formula; space group; case; method; remark; result; experiment
SrSnCuSe3; P2_1/m, #11; -; DFT (r2SCAN); -; formation energy -0.95 eV per atom; -
AuSO4; I-4; -; revTPSS; doubtful: it includes the strain energy of another functional's geometry; formation energy -0.63 eV per atom; -
Be2SnSiPAs3; P1, #1; -; DFT (r2SCAN); -; formation energy -0.28 eV per atom; -
CrIr2Ni9; P4/mmm, #123; -; PBEsol+SOC; -; magnetic moment 0.20 μB per atom; -
ferrocene (C10H10Fe); P2_1/c, #14; at 1 GPa; evGW0@r2SCAN; -; calculated smallest direct gap 5.188 eV; -
Cu5Ge; C2/m, #12; -1.2% biaxial strain in the (100) plane; MACE-MPA-0 (machine-learned potential); -; "energy relative to the unstrained cell 2.246 meV/atom; mean in-plane stress, positive in tension -2.415 GPa"; -
CdAuSb; P6_3mc, #186; -; OFR2; -; volume 23.2 Å³ per atom; -
Ag (silver); Pm-3n, #223; -; DFT (r2SCAN); -; density of states within about 0.2 eV of the Fermi level 0.265 states/eV per atom; -
CoNi3SiGe; P3m1, #156; at 6 GPa; DFT (LDA); -; volume 10.3 Å³ per atom; -
USn; I4_1/amd, #141; -; DFT (LDA); -; "density of states within about 0.2 eV of the Fermi level 2.402 states/eV per atom; mean Fermi velocity 1.528 10⁵ m/s; spin polarisation near the Fermi level 52.41 %; largest spin moment on one atom 1.835 μB"; -
CrAsSe; Pca2_1, #29; spins up-up-down-down; hybrid DFT (HSE06); -; calculated band gap 1.72 eV; -
Ti2Te3; R-3, #148; +3% biaxial strain in the (10-10) plane; DFT (PBEsol); -; "density of states within about 0.2 eV of the Fermi level 0.739 states/eV per atom; energy relative to the unstrained cell 15.16 meV/atom; mean in-plane stress, positive in tension 3.171 GPa"; -
SrCaPb2S4; Imma, #74; -; DFT (PBEsol); -; formation energy -1.35 eV per atom; -
Ta3WAs4; Cc, #9; -; DFT (LDA); doubtful: it includes the strain energy of another functional's geometry; formation energy -0.37 eV per atom; -
Ni9GaGe2; I4/mmm, #139; I4/mmm order with 67% unlike pairs; DFT (r2SCAN); -; volume 11.1 Å³ per atom; -
LiICl2; P6_3/mmc, #194; at 0.5 GPa; N12-SX; -; "onset of strong absorption (10 per μm) 4.571 eV; reflectance at 589 nm 11.73 %; refractive index at 589 nm 2.042; extinction coefficient at 589 nm 0.001; refractive index at 193 nm 1.016; extinction coefficient at 193 nm 1.210"; -
C8H6O4S2W; P-1, #2; at 3 GPa; rev-vdW-DF2; -; hole mass (harmonic mean over directions) 3.483 m_e; -
LuRu2GaC; Cmcm; -; HSE12s; -; calculated band gap 0.00 eV; -
Ni4Ru5Cu; P4/mmm, #123; -; DFT (r2SCAN); -; density of states within about 0.2 eV of the Fermi level 1.187 states/eV per atom; -
NbRu2Zn; Fm-3m, #225; on the lattice of WRu2Zn; hybrid DFT (HSE06); -; "density of states within about 0.2 eV of the Fermi level 0.612 states/eV per atom; mean Fermi velocity 4.670 10⁵ m/s; shear modulus (Hill average) 109.1 GPa; Young's modulus (Hill average) 289.6 GPa; elastic constant C11 391.4 GPa; elastic constant C12 223.9 GPa"; -
ScSnN; P-6m2, #187; at 10 GPa; TPSS; -; calculated band gap 0.00 eV; -
CoNi3Si4; R3; +1% biaxial strain in the (11-20) plane; hybrid DFT (HSE06); -; density of states within about 0.2 eV of the Fermi level 0.158 states/eV per atom; -
TiRuPtZn; F-43m; -; MACE-MPA-0 (machine-learned potential); -; volume 14.4 Å³ per atom; -
ordered AlP0.8As0.2; R-3m, #166; -; hybrid DFT (HSE06); doubtful: it includes the strain energy of another functional's geometry; formation energy -0.36 eV per atom; -
CoIn4; Im-3m, #229; -; DFT (PBEsol); -; formation energy 0.04 eV per atom; -
Cu4AgAl5; P4/mmm, #123; +2.4% uniaxial strain along [110]; DFT (r2SCAN); -; "density 6.028 g/cm³; mean distance to the nearest neighbour 2.592 Å"; -
Cr5Fe3; Cmmm; -; MACE-MPA-0 (machine-learned potential); without LO-TO splitting; highest zone-center phonon 264 cm⁻¹; -
PtCu5; P2/m, #10; -; hybrid DFT (HSE06); -; volume 12.6 Å³ per atom; -
LuScTa2O8; P2, #3; +1.5% biaxial strain in the (100) plane; DFT (r2SCAN); -; "lattice constant a 4.843 Å; lattice constant b 5.797 Å; lattice constant c 5.258 Å; density 7.992 g/cm³; mean distance to the nearest neighbour 1.971 Å; shortest distance from Sc to its first shell of neighbours 2.114 Å"; -
Zr2FeAl3; R-3m, #166; spins up-up-down-down; DFT (r2SCAN); doubtful; energy relative to the parallel start 39.08 meV per Fe atom; -
6R-tantalum disulfide; -; -; rev-vdW-DF2; -; formation energy -1.20 eV per atom; TaS2 (phase not stated): formation enthalpy = -84.6 kcal/mol (298 K)
Pd5SnP; P4/mmm, #123; -; PET-OMAD-S (machine-learned potential); -; bulk modulus 170 GPa; -